Simulation summary

Q: What does DFT-HSE06 give for Rb2SiH5F in I4mm?
A: The calculated band gap is 3.86 eV.

Task: estimate the HSEsol result for a bismuth atom occupying a tellurium lattice site (BiTe) (site 5 of 5) in Zr4SnSe5Te5 in P3m1 (1 of 15 replaced).
Answer: density of states within about 0.4 eV of the Fermi level 0.185 states/eV per atom

Task: estimate the DFT-r2SCAN result for Ge substituting for Ga (12-fold site) in YGa3 in R-3m (1 in 36).
Answer: lattice constant a 6.245 Å, lattice constant c 20.38 Å, mean distance from the doped site to its 12 nearest neighbours 3.011 Å and change in volume per atom 0.100 %

Q: What does DFT-r2SCAN give for NaLiMnIBr3 in P1?
A: The transverse speed of sound in a polycrystal is 0.920 km/s and the elastic Debye temperature is 95.42 K.

Task: estimate the HISS result for V5Cr4Zn in P4/mmm.
Answer: calculated band gap 0.00 eV

Task: estimate the DFT-r2SCAN result for a neutral C vacancy in Hf2GaC in R-3m (28-atom cell).
Answer: mean outward shift of the defect site's first shell of neighbours 0.066 Å and largest shift of a host atom 0.066 Å

Task: estimate the DFT-HSE06 result for the (100) surface of Fe5Ga in Cmmm (d_slab = 5.9 Å).
Answer: work function 4.64 eV

Q: What does DFT-r2SCAN give for a neutral scandium-on-aluminum antisite (ScAl) (6-fold site) in Sc3NiAl5 in P31m (27-atom host supercell, chemical potentials taken from the elemental phases)?
A: The formation energy is 1.39 eV.

Q: What does DFT-PBEsol give for the (110) surface of Mn3Fe4 in C2/m (d_slab = 3.8 Å) (remark: doubtful)?
A: The surface energy is 3.05 J/m2.

Q: What does DFT-r2SCAN give for Zr3NbTi2Ge4 in Amm2?
A: The mean distance from Nb to its 6 nearest neighbours is 2.739 Å.

Task: estimate the DFT-r2SCAN result for the (001) surface of Rh3Ni2CuAl6 in C2/m (d_slab = 6.2 Å).
Answer: surface energy 1.74 J/m2

Q: What does DFT-r2SCAN give for Ba2AgPd3Zn4 in C222?
A: The mean distance from Pd to its 4 nearest neighbours is 2.571 Å.

Q: What does DFT-PBEsol give for Ba2Mg2Ga in C2/c?
A: The elastic Debye temperature is 184.7 K.

Q: What does PBE0 give for Hf8AgAu7In8 in P-4m2 (far pair)?
A: The calculated widest gap near the Fermi level is 1.144 eV and the calculated gap between filled and empty levels is 1.144 eV.

Task: estimate the SCAN+rVV10 result for the (001) surface of pseudo-scheelite CsO4I (d_slab = 21.6 Å).
Answer: electron affinity 4.40 eV

Q: What does DFT-r2SCAN give for a neutral rubidium-site vacancy (VRb) in rubidium tetracyanoborate in I4_1/a (40 atoms per supercell)?
A: The mean outward shift of the defect site's first shell of neighbours is 0.176 Å and the largest shift of a host atom is 0.243 Å.